[rev-vdW-DF2//r²SCAN+rVV10] clean W(110), reaction HfCp2Me2 → Hf(C5H5)2Me* + Me* (HfCp2Me2 = bis(cyclopentadienyl)dimethylhafnium) at a full inhibitor layer of acetic acid (bound by AcOH → C2H3O2* + ½ H2; 7.4 per nm²), less one molecule per cell,, 1.48 nm² surface unit cell (remark: not checked against measurements; from a constrained structure, not a true saddle; the inhibitors move aside, over an unknown barrier): E_TS − E(separated reactants) = 5.23 eV, E_a from the adsorbed state = 5.63 eV, TS energy on the inhibited surface relative to that on the uninhibited surface, each at its best site = 7.11 eV
[r²SCAN+rVV10] a-SiO2 with an OH site density of 4.1 sites/nm², reaction O-H* + MoO2Cl2 → O-MoO2Cl* + HCl at a full inhibitor layer of HCOOH (bound by HCOOH + OH* → CHO2* + H2O; 4.1 per nm²), less one molecule per cell,, 1.45 nm² surface unit cell (remark: not checked against measurements; one patch of a glass that a learned potential made; the slab has a lower form): E_TS − E(separated reactants) = 0.18 eV, E_a from the adsorbed state = 1.22 eV, ΔE_r for forming the adsorbed products from the non-interacting reactants = -0.24 eV, net reaction energy with reactants and products at infinite separation = 0.21 eV
[r²SCAN+rVV10] bare TiN(100), reaction [C5H7O2]* + Mo(C6H6)2 → [C5H7O2]Mo(C6H6)* + C6H6 at a full inhibitor layer of acetylacetone (enol) (bound by Hacac → C5H7O2* + ½ H2; 3.4 per nm²), less one molecule per cell,, 1.78 nm² cell (remark: not checked against measurements; a structure isn't fully relaxed; the top may be a constrained point on the way into the layer): E_TS − E(separated reactants) = 1.20 eV
[r²SCAN+rVV10] a-Si3N4 surface bearing 4.3 NH2 groups and 4.3 NH groups per nm², reaction aniline → NHPh* + H* (by N-H scission, opening one of the surface's Si-N bonds), 1.16 nm² surface unit cell (remark: this method missed its lab check on barriers; its edge-sharing tetrahedra may be unusually reactive; one patch of a glass that a learned potential made; the slab has a lower form): E_TS − E(separated reactants) = 0.69 eV
[r²SCAN+rVV10] a-HfO2 with an OH site density of 6.7 sites/nm², reaction Ru(EtCp)2 → Ru(EtCp)* + EtCp* (Ru(EtCp)2 = bis(ethylcyclopentadienyl)ruthenium), 1.19 nm² surface unit cell (remark: this method missed its lab check on barriers; one patch of a glass that a learned potential made; the saddle may be that of another motion): E_TS − E(separated reactants) = 1.72 eV
[rev-vdW-DF2//r²SCAN+rVV10] a-Al2O3 with an OH site density of 7.2 sites/nm², reaction O-H* + Si2H6 → O-SiH2(SiH3)* + H2, 1.11 nm² surface unit cell (remark: r2SCAN+rVV10 missed its lab check on barriers; one patch of a glass that a learned potential made; the slab has a lower form): E_TS − E(separated reactants) = 0.44 eV
[r²SCAN+rVV10] clean Ru(0001), reaction Ru(PhEt)(Et-chd) → Ru(PhEt)* + Et-chd* (Ru(PhEt)(Et-chd) = (1-ethyl-1,4-cyclohexadiene)(ethylbenzene)ruthenium) at a full inhibitor layer of pyridine (bound by pyridine → pyridine*; 2.5 per nm²), 1.57 nm² surface unit cell (remark: not checked against measurements; from a constrained structure, not a true saddle; the inhibitors move aside, over an unknown barrier): E_TS − E(separated reactants) = 3.99 eV, E_a from the adsorbed state = 5.04 eV, TS energy on the inhibited surface relative to that on the uninhibited surface, each at its best site = 6.10 eV